Relaxed structures from a DFT study of a free-standing (111) film of 6 cation layers cut from polar orthorhombic (Pca21) ZrO2; polar axis c, 1×2 cell, with 2 × (OH⁻ added on the positive face and H⁺ added on the negative face), doped with 2 Al for Zr and 1 O vacancy per 92 Å² cell

They can include metastable forms, forms that only their symmetry keeps from distorting, and reference structures, such as a clean host or a free molecule. Many lattices were held, and may come from another functional. Learned potentials proposed many of the starting structures, and made any amorphous part.

A film (2 Al, 4 H, 97 O and 46 Zr atoms), relaxed in r2SCAN+rVV10:
149
Lattice="7.1749 0 0 7.1432 12.7555 0 0 0 33.1" pbc="T T F"
H 8.63 3.823 7.007
H 9.24 11.597 6.989
O 8.087 3.355 7.65
O 9.169 11.03 7.763
O 4.68 6.396 8.147
O 8.87 5.859 8.245
O 12.288 12.061 8.205
O 0.535 0.437 8.307
O 3.734 2.686 8.434
O 7.204 8.86 8.373
O 10.563 8.891 8.95
Zr 7.134 11.308 8.909
Zr 3.554 4.928 8.985
Zr 1.757 1.838 9.065
Zr 8.813 7.738 9.142
Zr 5.438 8.011 9.113
Zr 5.253 1.303 9.183
Zr 10.788 11.029 9.215
Zr 7.345 4.613 9.327
O 6.791 2.624 9.568
O 3.336 0.325 9.707
O 7.015 6.64 9.823
O 12.697 10.096 9.901
O 9.154 3.8 10.049
O 5.188 4.64 10.12
O 8.598 11.028 10.229
O 10.075 6.444 10.377
O 13.403 12.709 10.457
O 1.58 1.427 11.138
O 4.573 2.061 11.104
O 8.267 8.438 11.081
O 5.207 7.806 11.154
O 10.83 11.005 11.399
O 7.325 4.669 11.513
Zr 3.474 0.441 11.889
Zr 5.427 3.698 11.986
Zr 7.09 6.825 11.958
Zr 8.897 3.353 12.15
Zr 12.447 9.762 12.076
Zr 8.953 10.096 12.06
Zr 7.188 0.234 12.223
Zr 10.807 6.616 12.244
O 3.406 4.497 12.313
O 6.935 10.868 12.374
O 6.99 2.296 12.747
O 10.582 8.685 12.736
O 5.504 5.782 12.896
O 9.066 12.161 12.905
O 5.145 0.182 13.041
O 8.781 6.564 13.041
O 2.849 1.983 13.301
O 6.447 8.393 13.286
O 5.195 3.441 14.121
O 8.243 4.069 14.086
O 11.788 10.453 14.054
O 8.769 9.819 14.153
O 7.263 0.274 14.464
O 10.862 6.661 14.483
Zr 7.057 2.459 14.883
Zr 10.644 8.85 14.887
Zr 8.983 5.729 15
Zr 12.535 12.098 14.986
Zr 5.274 5.371 15.07
Zr 8.837 11.762 15.084
O 3.383 0.13 15.242
Zr 3.604 2.254 15.17
O 6.966 6.504 15.203
Zr 7.173 8.639 15.177
O 3.394 4.311 15.712
O 6.959 10.687 15.716
O 5.469 1.432 15.853
O 9.043 7.81 15.854
O 1.585 2.174 15.98
O 5.164 8.56 15.989
O 6.444 4.027 16.262
O 10.032 10.409 16.267
O 4.664 6.074 17.042
O 8.221 12.453 17.04
O 8.759 5.476 17.102
O 12.338 11.851 17.097
O 3.662 2.286 17.432
O 7.239 8.664 17.438
Zr 3.474 4.476 17.838
Zr 1.794 1.365 17.946
Zr 7.027 10.848 17.853
Zr 5.262 1.022 18.033
Zr 8.827 7.403 18.031
Zr 5.362 7.76 17.97
Zr 7.158 4.281 18.141
O 6.967 2.139 18.168
O 10.529 8.512 18.172
Zr 10.757 10.648 18.154
O 6.941 6.337 18.686
O 10.536 12.694 18.689
O 9.033 3.47 18.809
O 12.612 9.837 18.814
O 5.157 4.162 18.947
O 8.732 10.558 18.956
O 10.066 6.053 19.189
O 13.61 12.425 19.203
O 4.663 1.693 20.007
O 8.256 8.049 20.029
O 1.622 1.141 20.072
O 5.184 7.555 20.107
O 7.22 4.321 20.406
O 10.829 10.659 20.433
Zr 3.468 0.106 20.81
Zr 7.002 6.505 20.815
Zr 5.36 3.375 20.943
Zr 8.948 9.759 20.932
Zr 8.827 3.065 20.985
Zr 3.554 6.338 21.047
O 3.351 4.155 21.143
Zr 7.157 12.682 21.063
Zr 12.42 9.431 21.167
O 6.939 10.512 21.159
O 6.931 1.967 21.581
O 5.338 5.485 21.71
O 10.49 8.333 21.676
O 8.988 11.888 21.74
O 8.759 6.088 21.875
O 12.32 12.49 21.895
O 2.962 1.714 22.194
O 6.484 7.945 22.298
O 8.236 3.682 22.948
O 8.866 9.67 23.013
O 5.35 3.321 23.106
O 11.751 10.07 23.099
O 0.093 0.075 23.271
O 3.706 6.444 23.44
Al 4.951 5.036 23.563
Zr 7.028 2.075 23.714
Zr 8.954 5.394 23.769
Zr 10.451 8.516 23.794
Zr 12.463 11.936 23.894
Al 6.78 7.469 23.995
Zr 8.656 11.405 23.968
Zr 3.393 2.037 24.093
O 6.538 5.704 24.146
O 10.399 12.485 24.229
O 3.402 4.198 24.413
O 8.552 7.371 24.409
O 5.308 1.229 24.627
O 1.524 1.911 24.845
O 6.81 10.958 24.827
O 5.419 8.254 24.885
H 5.694 9.165 25.1
O 9.885 9.952 25.307
H 9.471 9.624 26.111

A film (2 Al, 4 H, 97 O and 46 Zr atoms), relaxed in r2SCAN+rVV10:
149
Lattice="7.1749 0 0 7.1432 12.7555 0 0 0 33.2" pbc="T T F"
H 8.637 3.813 7.047
H 9.249 11.579 7.024
O 8.094 3.345 7.69
O 9.175 11.023 7.805
O 4.688 6.387 8.188
O 12.296 12.049 8.242
O 8.878 5.849 8.285
O 0.537 0.43 8.35
O 7.211 8.849 8.409
O 3.743 2.677 8.474
Zr 7.141 11.299 8.949
Zr 3.563 4.918 9.024
O 10.571 8.882 8.99
Zr 1.766 1.828 9.106
Zr 5.263 1.293 9.222
Zr 8.821 7.729 9.182
Zr 5.446 8.001 9.152
Zr 10.796 11.019 9.255
Zr 7.353 4.603 9.366
O 6.799 2.616 9.61
O 3.345 0.316 9.744
O 7.023 6.631 9.862
O 12.706 10.086 9.941
O 9.163 3.789 10.088
O 5.196 4.632 10.161
O 8.605 11.02 10.269
O 10.083 6.434 10.417
O 13.408 12.699 10.499
O 4.581 2.051 11.144
O 8.275 8.429 11.121
O 1.589 1.416 11.178
O 5.216 7.796 11.194
O 10.839 10.995 11.438
O 7.334 4.66 11.552
Zr 3.482 0.431 11.928
Zr 5.435 3.688 12.026
Zr 7.099 6.816 11.998
Zr 12.455 9.752 12.117
Zr 8.962 10.086 12.101
Zr 8.905 3.343 12.189
Zr 7.196 0.223 12.263
Zr 10.815 6.606 12.284
O 3.414 4.487 12.353
O 6.943 10.859 12.415
O 6.998 2.286 12.786
O 10.59 8.675 12.776
O 5.513 5.772 12.937
O 9.074 12.151 12.945
O 5.152 0.173 13.082
O 8.789 6.554 13.082
O 2.856 1.973 13.341
O 6.455 8.384 13.327
O 8.25 4.059 14.126
O 11.794 10.443 14.095
O 5.202 3.43 14.161
O 8.777 9.809 14.194
O 7.272 0.264 14.504
O 10.87 6.651 14.523
Zr 7.064 2.45 14.923
Zr 10.652 8.839 14.928
Zr 8.991 5.719 15.041
Zr 12.543 12.087 15.027
Zr 5.282 5.361 15.11
Zr 8.845 11.752 15.126
Zr 3.611 2.244 15.21
O 6.974 6.494 15.244
Zr 7.18 8.629 15.218
O 3.39 0.12 15.284
O 3.401 4.301 15.752
O 6.967 10.677 15.757
O 5.477 1.422 15.893
O 9.05 7.8 15.895
O 1.593 2.163 16.021
O 5.171 8.551 16.031
O 6.451 4.017 16.302
O 10.037 10.398 16.31
O 8.767 5.466 17.143
O 4.672 6.064 17.082
O 12.345 11.84 17.139
O 8.228 12.442 17.082
O 3.669 2.276 17.471
O 7.246 8.655 17.48
Zr 3.481 4.467 17.878
Zr 7.035 10.839 17.896
Zr 1.801 1.356 17.985
Zr 5.368 7.751 18.011
Zr 5.269 1.011 18.073
Zr 8.834 7.394 18.073
O 6.975 2.129 18.209
Zr 7.166 4.272 18.182
O 10.536 8.501 18.213
Zr 10.762 10.637 18.197
O 6.949 6.328 18.727
O 10.542 12.683 18.728
O 9.042 3.458 18.85
O 12.619 9.828 18.856
O 5.165 4.153 18.987
O 8.737 10.548 19.006
O 10.073 6.042 19.231
O 13.617 12.415 19.246
O 4.665 1.685 20.044
O 1.63 1.128 20.114
O 5.187 7.544 20.149
O 8.263 8.042 20.073
O 7.227 4.309 20.445
O 10.833 10.648 20.474
Zr 3.473 0.096 20.847
Zr 7.01 6.495 20.856
Zr 8.834 3.055 21.026
Zr 5.367 3.363 20.983
Zr 8.954 9.75 20.985
Zr 3.561 6.327 21.088
Zr 7.169 12.671 21.105
O 3.359 4.143 21.185
Zr 12.428 9.421 21.208
O 6.949 10.503 21.208
O 6.937 1.956 21.62
O 10.492 8.322 21.723
O 5.347 5.474 21.75
O 9.001 11.876 21.793
O 8.768 6.07 21.909
O 12.326 12.487 21.928
O 2.966 1.699 22.24
O 6.493 7.932 22.338
O 8.242 3.67 22.988
O 5.356 3.311 23.143
O 8.873 9.66 23.084
O 11.765 10.063 23.121
O 0.099 0.067 23.313
O 3.718 6.433 23.484
Al 4.957 5.024 23.604
Zr 7.032 2.067 23.755
Zr 8.962 5.384 23.808
Zr 10.459 8.505 23.84
Zr 12.462 11.934 23.922
Al 6.784 7.455 24.036
Zr 8.655 11.396 24.027
Zr 3.395 2.033 24.137
O 6.536 5.693 24.195
O 10.399 12.475 24.306
O 8.558 7.347 24.425
O 3.411 4.186 24.455
O 5.309 1.224 24.667
O 1.525 1.904 24.891
O 5.431 8.272 24.918
O 6.786 10.956 24.869
H 5.736 9.186 25.089
O 9.85 9.926 25.333
H 10.261 10.126 26.176

A film (2 Al, 4 H, 97 O and 46 Zr atoms), relaxed in r2SCAN+rVV10:
149
Lattice="7.1749 0 0 7.1432 12.7555 0 0 0 32.9" pbc="T T F"
H 8.634 3.828 7.03
H 9.244 11.594 7.011
O 8.09 3.36 7.672
O 9.171 11.032 7.788
O 4.684 6.399 8.172
O 12.29 12.064 8.229
O 0.538 0.44 8.33
O 8.872 5.864 8.269
O 7.206 8.863 8.397
O 3.736 2.689 8.456
Zr 7.137 11.311 8.932
Zr 3.556 4.931 9.008
O 10.565 8.894 8.974
Zr 1.759 1.842 9.088
Zr 5.441 8.014 9.138
Zr 5.254 1.306 9.206
Zr 8.816 7.742 9.168
Zr 10.791 11.032 9.241
Zr 7.347 4.616 9.35
O 6.793 2.628 9.588
O 3.338 0.329 9.731
O 7.017 6.643 9.849
O 12.699 10.099 9.926
O 9.156 3.804 10.072
O 5.19 4.643 10.145
O 8.6 11.031 10.253
O 10.077 6.447 10.402
O 13.405 12.713 10.481
O 4.576 2.064 11.127
O 8.269 8.441 11.106
O 1.582 1.431 11.162
O 5.21 7.809 11.18
O 10.833 11.008 11.424
O 7.327 4.672 11.537
Zr 3.475 0.445 11.913
Zr 5.428 3.701 12.011
Zr 7.092 6.828 11.985
Zr 12.45 9.765 12.102
Zr 8.955 10.099 12.085
Zr 7.19 0.237 12.246
Zr 8.899 3.357 12.174
O 3.408 4.5 12.337
Zr 10.809 6.618 12.27
O 6.937 10.873 12.398
O 6.991 2.3 12.771
O 10.584 8.687 12.76
O 5.506 5.785 12.923
O 9.068 12.165 12.929
O 5.146 0.185 13.065
O 8.783 6.566 13.068
O 2.851 1.987 13.326
O 6.448 8.396 13.313
O 5.196 3.445 14.148
O 8.245 4.072 14.111
O 11.79 10.456 14.078
O 8.769 9.821 14.178
O 7.264 0.278 14.487
O 10.863 6.663 14.508
Zr 7.058 2.463 14.908
Zr 10.645 8.852 14.911
Zr 8.985 5.731 15.028
Zr 12.536 12.102 15.009
Zr 5.274 5.374 15.097
Zr 8.837 11.766 15.108
Zr 3.605 2.261 15.197
O 6.967 6.506 15.232
Zr 7.175 8.64 15.205
O 3.384 0.134 15.268
O 3.395 4.315 15.741
O 6.959 10.689 15.741
O 5.47 1.437 15.877
O 9.046 7.811 15.88
O 1.587 2.178 16.005
O 5.163 8.562 16.016
O 6.445 4.03 16.289
O 10.036 10.413 16.287
O 8.76 5.475 17.131
O 4.659 6.077 17.07
O 12.343 11.857 17.124
O 8.217 12.459 17.061
O 3.664 2.292 17.458
O 7.24 8.663 17.463
Zr 3.473 4.483 17.875
Zr 7.025 10.854 17.878
Zr 1.795 1.369 17.967
Zr 5.362 7.761 17.995
Zr 5.268 1.028 18.057
Zr 8.827 7.399 18.06
O 6.971 2.141 18.19
Zr 7.157 4.278 18.171
O 10.525 8.517 18.204
Zr 10.764 10.653 18.169
O 6.937 6.33 18.713
O 10.532 12.702 18.7
O 9.034 3.469 18.843
O 12.61 9.834 18.827
O 5.157 4.161 18.979
O 8.738 10.568 18.965
O 10.058 6.059 19.232
O 13.618 12.433 19.237
O 4.67 1.696 20.027
O 8.23 8.053 20.049
O 1.619 1.135 20.099
O 5.18 7.549 20.132
O 7.212 4.306 20.443
O 10.839 10.68 20.446
Zr 3.456 0.115 20.811
Zr 6.994 6.495 20.84
Zr 8.951 9.759 20.918
Zr 8.83 3.064 21.021
Zr 5.352 3.37 20.981
Zr 10.726 6.362 21.1
O 6.929 10.513 21.149
Zr 7.165 12.66 21.108
O 3.349 4.163 21.18
Zr 12.414 9.418 21.185
O 6.942 1.938 21.642
O 5.34 5.483 21.741
O 10.473 8.364 21.686
O 9.004 11.888 21.78
O 8.741 6.089 21.902
O 12.313 12.509 21.916
O 2.98 1.731 22.198
O 6.449 7.934 22.34
O 8.253 3.666 22.993
O 8.753 9.648 22.979
O 5.346 3.316 23.138
O 11.794 10.073 23.111
O 7.201 12.747 23.374
O 3.69 6.433 23.458
Al 4.943 5.04 23.591
Zr 7.035 2.039 23.758
Zr 8.97 5.393 23.794
Zr 10.324 8.61 23.866
Zr 12.394 11.943 23.863
Al 6.781 7.443 24.009
Zr 8.782 11.35 24.027
Zr 3.41 2.078 24.098
O 6.527 5.687 24.194
O 10.436 12.541 24.159
O 8.536 7.357 24.434
O 3.412 4.201 24.47
O 5.299 1.239 24.661
O 1.544 1.881 24.862
O 5.527 8.271 25.002
O 6.797 10.929 24.973
O 9.856 10.025 25.158
H 6.557 10.041 25.286
H 5.453 7.905 25.889

A film (2 Al, 4 H, 97 O and 46 Zr atoms), relaxed in r2SCAN+rVV10:
149
Lattice="7.1749 0 0 7.1432 12.7555 0 0 0 32.9" pbc="T T F"
H 8.672 3.751 6.982
H 9.268 11.659 7.004
O 8.126 3.336 7.657
O 9.188 11.058 7.752
O 4.685 6.446 8.122
O 8.916 5.872 8.224
O 12.271 12.122 8.232
O 0.581 0.459 8.301
O 3.745 2.668 8.409
O 7.236 8.86 8.376
Zr 3.555 4.972 8.937
Zr 7.15 11.355 8.908
O 10.577 8.915 8.963
Zr 1.779 1.847 9.11
Zr 5.468 8.028 9.109
Zr 5.23 1.33 9.191
Zr 8.842 7.764 9.159
Zr 10.776 11.052 9.233
Zr 7.424 4.622 9.307
O 6.815 2.634 9.603
O 3.296 0.349 9.76
O 7.055 6.638 9.819
O 12.706 10.12 9.891
O 9.223 3.805 10.046
O 5.272 4.63 9.992
O 8.615 11.005 10.201
O 10.142 6.431 10.375
O 13.472 12.739 10.445
O 4.552 2.073 11.079
O 5.255 7.807 11.143
O 8.305 8.429 11.085
O 1.55 1.507 11.258
O 10.821 11.013 11.405
O 7.416 4.671 11.469
Zr 5.475 3.763 11.798
Zr 3.448 0.502 11.959
Zr 7.133 6.802 11.972
Zr 8.962 10.103 12.045
Zr 12.46 9.785 12.059
Zr 8.983 3.384 12.228
Zr 7.147 0.275 12.25
O 3.506 4.471 12.277
Zr 3.745 6.609 12.255
O 6.948 10.893 12.353
O 10.615 8.661 12.716
O 5.568 5.681 12.803
O 6.775 2.4 12.88
O 9.029 12.187 12.901
O 5.146 0.12 12.96
O 8.863 6.542 13.045
O 6.449 8.397 13.247
O 3.006 2.066 13.42
O 11.753 10.474 14.026
O 8.265 4.068 14.07
O 8.77 9.784 14.117
O 7.221 0.301 14.492
O 3.872 6.603 14.488
Zr 10.652 8.833 14.84
Zr 9.132 5.662 14.933
Zr 12.449 12.166 14.927
Zr 7.063 2.493 14.978
Zr 8.792 11.743 15.038
Zr 7.161 8.577 15.144
O 3.299 0.157 15.243
Al 3.408 2.104 15.248
O 6.808 6.543 15.227
Al 5.241 5.604 15.373
O 5.245 1.613 15.528
O 3.597 4.177 15.509
O 6.926 10.675 15.665
O 9.069 7.726 15.783
O 1.633 2.185 15.9
O 6.286 4.142 16.039
O 5.138 8.623 15.991
O 9.999 10.387 16.217
O 8.784 5.368 16.968
O 4.58 6.084 17.01
O 12.326 11.909 17.031
O 8.2 12.433 16.99
O 3.615 2.227 17.322
O 7.266 8.658 17.394
Zr 3.464 4.373 17.68
O 6.928 2.132 17.813
Zr 7.009 10.85 17.768
Zr 5.211 1.035 17.934
Zr 1.783 1.336 17.876
Zr 8.856 7.342 17.935
Zr 5.371 7.759 17.887
Zr 7.129 4.261 17.986
O 10.508 8.504 18.141
Zr 10.71 10.64 18.074
O 6.955 6.293 18.561
O 10.499 12.685 18.622
O 8.988 3.42 18.694
O 12.585 9.838 18.74
O 5.149 4.091 18.801
O 8.706 10.554 18.886
O 10.019 5.991 19.11
O 13.603 12.472 19.126
O 4.661 1.669 19.903
O 8.237 8.024 19.919
O 1.573 1.135 19.992
O 5.176 7.489 19.994
O 7.193 4.273 20.256
O 10.778 10.666 20.337
Zr 3.431 0.102 20.728
Zr 7.018 6.473 20.694
Zr 5.347 3.345 20.834
Zr 8.915 9.713 20.83
Zr 8.794 3.059 20.944
O 3.349 4.124 21.021
Zr 3.549 6.293 20.967
Zr 12.369 9.422 20.964
O 6.908 10.517 21.042
Zr 7.124 12.679 20.996
O 6.916 1.943 21.564
O 10.5 8.307 21.565
O 5.406 5.453 21.653
O 8.97 11.845 21.677
O 8.727 6.082 21.772
O 12.294 12.492 21.793
O 2.895 1.68 22.107
O 6.481 8.044 22.106
O 5.157 3.171 22.934
O 8.165 3.702 22.884
O 8.735 9.547 22.935
O 11.753 10.072 22.906
O 3.622 6.343 23.256
O 7.192 12.73 23.278
Zr 8.892 5.458 23.725
Zr 12.461 11.841 23.736
Zr 7 2.085 23.773
Zr 5.135 5.005 23.779
Zr 10.576 8.454 23.769
Zr 8.705 11.375 23.789
Zr 3.398 1.983 24.014
Zr 6.971 8.354 24.011
O 6.862 6.042 24.061
O 10.43 12.425 24.069
O 5.263 1.1 24.528
O 3.257 4.126 24.502
O 8.839 7.469 24.518
O 6.834 10.502 24.509
O 1.538 1.759 24.758
O 5.112 8.111 24.755
O 6.248 3.637 25.143
O 9.826 10.006 25.144
H 6.743 3.926 25.912
H 10.318 10.288 25.918

A film (2 Al, 4 H, 97 O and 46 Zr atoms), relaxed in r2SCAN+rVV10:
149
Lattice="7.1749 0 0 7.1432 12.7555 0 0 0 32.9" pbc="T T F"
H 8.644 3.859 7.035
H 9.243 11.657 6.994
O 8.102 3.387 7.674
O 9.172 11.087 7.765
O 8.877 5.889 8.247
O 4.678 6.452 8.163
O 12.292 12.11 8.209
O 0.526 0.49 8.319
O 3.755 2.728 8.439
O 7.21 8.916 8.392
O 10.565 8.948 8.946
Zr 7.133 11.355 8.91
Zr 3.572 4.961 8.991
Zr 1.767 1.873 9.094
Zr 8.827 7.77 9.129
Zr 5.433 8.07 9.121
Zr 5.266 1.348 9.179
Zr 10.786 11.087 9.222
Zr 7.369 4.641 9.356
O 6.81 2.659 9.594
O 3.34 0.381 9.711
O 7.027 6.681 9.828
O 12.697 10.166 9.923
O 9.178 3.828 10.075
O 5.204 4.68 10.121
O 8.6 11.101 10.234
O 10.082 6.486 10.368
O 13.421 12.743 10.466
O 4.616 2.078 11.099
O 5.209 7.88 11.147
O 8.317 8.476 11.078
O 1.588 1.462 11.18
O 10.807 11.06 11.408
O 7.34 4.68 11.544
Zr 3.478 0.506 11.92
Zr 7.083 6.87 11.938
Zr 5.438 3.718 11.994
Zr 8.968 10.135 12.034
Zr 12.459 9.873 12.113
Zr 7.136 0.253 12.249
Zr 8.924 3.356 12.202
Zr 10.817 6.674 12.228
O 3.405 4.553 12.324
O 6.994 10.9 12.38
O 7.01 2.267 12.817
O 5.502 5.837 12.846
O 10.645 8.771 12.758
O 5.113 0.109 13.025
O 8.777 6.599 13.02
O 9.068 12.256 13.037
O 3 2.059 13.322
O 6.428 8.433 13.26
O 5.27 3.507 14.076
O 8.234 4.01 14.139
O 8.754 9.795 14.095
O 11.861 10.636 14.148
O 10.866 6.675 14.443
O 7.026 0.222 14.585
Zr 10.694 8.974 14.848
Al 12.468 12.274 14.83
Zr 6.988 2.445 14.934
Zr 9.014 5.726 14.937
Al 3.481 2.449 15.016
Zr 5.263 5.38 14.987
Zr 7.204 8.59 15.131
Zr 8.594 11.701 15.061
O 6.988 6.478 15.155
O 4.829 1.265 15.494
O 3.396 4.205 15.605
O 1.821 1.871 15.682
O 7.077 10.568 15.74
O 9.083 7.835 15.815
O 5.175 8.536 15.931
O 10.053 10.577 16.124
O 6.424 4.037 16.191
O 12.377 11.88 16.777
O 8.771 5.458 17.017
O 4.638 6.031 16.972
O 8.283 12.389 17.005
O 7.215 8.601 17.406
O 3.66 2.35 17.467
O 6.955 2.038 17.577
Zr 5.195 0.984 17.769
Zr 1.817 1.386 17.77
Zr 3.45 4.438 17.759
Zr 7.01 10.844 17.785
Zr 8.838 7.39 17.948
Zr 5.344 7.723 17.871
Zr 10.744 10.661 18.019
Zr 7.126 4.299 18.058
O 10.525 8.533 18.053
O 10.546 12.693 18.524
O 6.953 6.304 18.614
O 8.921 3.426 18.676
O 12.575 9.847 18.702
O 8.741 10.511 18.831
O 5.173 4.141 18.855
O 10.051 6.044 19.123
O 13.557 12.453 19.052
O 1.583 1.127 19.925
O 4.728 1.65 19.875
O 8.249 8.041 19.938
O 5.174 7.517 19.994
O 7.199 4.276 20.317
O 10.795 10.694 20.289
Zr 3.462 0.128 20.657
Zr 7.016 6.494 20.727
Zr 5.332 3.328 20.824
Zr 8.94 9.741 20.812
Zr 8.794 3.043 20.934
Zr 12.376 9.445 20.944
Zr 7.123 12.694 20.932
O 3.341 4.13 20.982
Zr 3.562 6.313 20.992
O 6.925 10.531 20.975
O 6.943 1.939 21.555
O 10.509 8.331 21.56
O 8.98 11.867 21.629
O 5.398 5.472 21.667
O 8.738 6.101 21.785
O 12.305 12.488 21.755
O 2.928 1.683 22.063
O 6.48 8.073 22.106
O 5.168 3.177 22.927
O 8.201 3.695 22.887
O 8.742 9.572 22.914
O 11.76 10.089 22.881
O 7.197 12.735 23.229
O 3.627 6.358 23.271
Zr 8.896 5.467 23.73
Zr 8.718 11.408 23.75
Zr 12.474 11.854 23.702
Zr 7.018 2.085 23.755
Zr 5.144 5.009 23.78
Zr 10.581 8.477 23.764
Zr 3.414 1.983 23.984
Zr 6.981 8.386 24.009
O 10.447 12.441 24.033
O 6.87 6.052 24.057
O 5.278 1.106 24.507
O 3.271 4.128 24.499
O 8.842 7.494 24.514
O 6.845 10.523 24.487
O 1.555 1.732 24.729
O 5.119 8.145 24.748
O 6.274 3.638 25.131
O 9.832 10.038 25.122
H 6.764 3.921 25.906
H 10.325 10.329 25.893

A film (2 Al, 4 H, 97 O and 46 Zr atoms), relaxed in r2SCAN+rVV10:
149
Lattice="7.1749 0 0 7.1432 12.7555 0 0 0 32.9" pbc="T T F"
H 8.644 3.852 7.002
H 9.229 11.64 7.032
O 8.101 3.375 7.638
O 9.171 11.024 7.769
O 4.674 6.411 8.155
O 12.296 12.067 8.204
O 0.567 0.434 8.284
O 8.862 5.873 8.251
O 3.732 2.691 8.426
O 7.201 8.872 8.377
Zr 7.14 11.316 8.908
Zr 1.761 1.856 9.041
Zr 3.551 4.942 8.994
O 10.561 8.901 8.951
Zr 5.434 8.022 9.118
Zr 5.256 1.311 9.173
Zr 8.811 7.752 9.15
Zr 10.793 11.033 9.217
Zr 7.348 4.621 9.329
O 6.803 2.624 9.54
O 3.338 0.332 9.696
O 7.004 6.651 9.829
O 12.696 10.104 9.904
O 9.155 3.81 10.052
O 5.193 4.633 10.113
O 8.587 11.043 10.253
O 10.071 6.452 10.382
O 13.427 12.722 10.437
O 1.6 1.44 11.129
O 4.591 2.061 11.093
O 8.261 8.455 11.081
O 5.184 7.82 11.166
O 10.826 11.015 11.391
O 7.32 4.666 11.511
Zr 3.459 0.456 11.861
Zr 5.433 3.7 11.987
Zr 7.081 6.837 11.956
Zr 12.432 9.771 12.078
Zr 8.934 10.114 12.086
Zr 7.238 0.248 12.193
Zr 8.909 3.361 12.167
O 3.418 4.503 12.314
Zr 10.794 6.634 12.258
O 6.92 10.891 12.385
O 7.001 2.291 12.747
O 10.529 8.705 12.761
O 5.499 5.788 12.9
O 9.086 12.169 12.896
O 5.175 0.184 13
O 8.768 6.545 13.014
O 2.881 1.989 13.302
O 6.474 8.422 13.271
O 11.752 10.466 14.015
O 5.212 3.402 14.126
O 8.236 4.058 14.088
O 8.713 9.899 14.236
O 7.301 0.283 14.42
O 10.826 6.662 14.47
Zr 12.534 12.152 14.848
Zr 7.064 2.436 14.906
Zr 10.606 8.91 14.931
Zr 8.969 5.731 14.978
Zr 5.263 5.393 15.058
Zr 8.871 11.797 15.149
O 3.427 0.13 15.206
Zr 3.688 2.252 15.19
O 6.959 6.527 15.182
Zr 7.124 8.671 15.19
O 3.402 4.299 15.686
O 9 7.834 15.832
O 6.753 10.784 15.821
O 5.517 1.292 15.913
O 5.152 8.494 15.877
O 1.64 2.174 15.964
O 6.421 4.034 16.221
O 10.172 10.496 16.336
O 4.615 6.109 17.001
O 8.216 12.463 17.009
O 8.754 5.449 17.061
O 3.805 2.273 17.429
O 7.189 8.69 17.441
Zr 3.468 4.478 17.804
Zr 1.896 1.338 17.862
Zr 5.265 7.84 17.885
Zr 7.032 10.884 17.924
Zr 8.789 7.392 17.974
Zr 7.161 4.241 18.101
O 10.445 8.556 18.14
Al 5.262 1.271 18.185
O 6.857 2.187 18.16
Al 10.553 10.528 18.16
O 12.37 10.046 18.364
O 10.711 12.565 18.415
O 6.919 6.331 18.627
O 9.052 3.405 18.745
O 8.787 10.565 18.831
O 5.141 4.243 18.926
O 13.437 12.554 18.94
O 10.027 6.056 19.154
O 1.633 1.04 19.917
O 4.627 1.694 19.884
O 8.233 8.05 19.945
O 5.173 7.611 20.004
O 10.778 10.618 20.236
O 7.246 4.315 20.344
Zr 3.48 0.026 20.541
Zr 7.002 6.508 20.709
O 6.901 10.527 20.714
Zr 5.363 3.362 20.815
Zr 8.945 9.72 20.811
Zr 8.838 3.021 20.922
Zr 7.109 12.693 20.868
Zr 3.545 6.32 21.008
Zr 12.342 9.474 20.988
O 3.339 4.155 21.068
O 6.946 1.933 21.49
O 10.489 8.324 21.6
O 8.966 11.828 21.589
O 5.396 5.499 21.669
O 12.31 12.421 21.687
O 8.726 6.137 21.806
O 2.917 1.644 22.045
O 6.477 8.117 22.121
O 5.188 3.177 22.904
O 8.203 3.682 22.88
O 8.704 9.585 22.907
O 11.748 10.087 22.881
O 7.185 12.733 23.14
O 3.621 6.357 23.303
Zr 7.023 2.081 23.713
Zr 8.881 5.463 23.721
Zr 8.71 11.429 23.724
Zr 12.476 11.869 23.679
Zr 5.134 4.996 23.778
Zr 10.557 8.472 23.789
Zr 3.398 1.969 23.942
Zr 6.968 8.389 24.02
O 10.453 12.426 24.014
O 6.852 6.058 24.06
O 5.282 1.1 24.46
O 3.267 4.102 24.48
O 8.827 7.497 24.526
O 6.826 10.561 24.47
O 1.541 1.677 24.698
O 5.103 8.173 24.765
O 6.285 3.621 25.109
O 9.794 10.05 25.116
H 6.764 3.883 25.898
H 10.298 10.362 25.871
